Ni2NbO5 (No. 9); r2SCAN+U; largest atomic moment 1.61 μB; magnetisation 0.42 T; lead of parallel spins over the best other order 4 meV per magnetic atom
Mn2FeCo2 (No. 166); r²SCAN; twist of the spin spiral 210 ° per nm; period of the spin spiral 17 Å; angle from collinear of the spiral's nearest spins that turn 29 °
BaMnSc2S5 (No. 26); r²SCAN; calculated least direct gap 1.60 eV
Sc2GeSe5 (No. 14); r2SCAN+rVV10; net magnetic moment 0.00 μB per atom
Zr2FeSi2 (No. 127); r²SCAN; formation energy -0.75 eV per atom
Mg2Mn2C3 (No. 12); r²SCAN; volume 11.2 Å³ per atom
Fe2Al5Ge3 (No. 1); r²SCAN; net magnetic moment 0.00 μB per atom
MnFeSi2 (No. 4), (011) surface plane; r²SCAN; surface energy 1.83 J/m²
Bi2O3 (Cm); r²SCAN; formation energy -1.24 eV per atom [experiment: Bi2O3 (monoclinic, P21/c): formation enthalpy = -574 kJ/mol (298 K)]
Cu15Fe3Sc16AlSnO38N (No. 143); r2SCAN+U; calculated band gap 1.34 eV
Cs3Ag3Bi2 (No. 64); r²SCAN; net magnetic moment 0.00 μB per atom
FeB2 (P63/mmc); r²SCAN; density 5.65 g/cm³; energy above competing phases 68 meV/atom; cohesive energy 5.79 eV/atom; states at Fermi level 0.28 per eV per atom
MgBe2(CN2)3 (No. 165); r²SCAN; net magnetic moment 0.00 μB per atom
Fe3GaO6 (No. 2), transition: Néel; r2SCAN fit to orders, Monte Carlo; Néel temperature by the fit to orders 605 K
Sr4S3 (No. 221); r²SCAN; volume 31.6 Å³ per atom
TaMoFe4Al2 (No. 123); r²SCAN; formation energy -0.19 eV per atom